C2H4 on bare TiN(111) (Ti termination), coverage 1.08 per nm², intact; RPBE (remark: the slab's magnetism is unchecked; at best metastable, as a reacted form is lower in r2SCAN+rVV10); shortest bond from adsorbate C to surface Ti: 2.18 Å
Si/Ti-terminated Ti5Si3(0001) with adsorbed CCHCHCC; rev-vdW-DF2; shortest bond from adsorbate C to surface Ti: 1.98 Å; shortest bond from adsorbate C to surface Si: 2.04 Å; longest C-C bond length within the adsorbate: 1.45 Å; longest C-H bond length within the adsorbate: 1.10 Å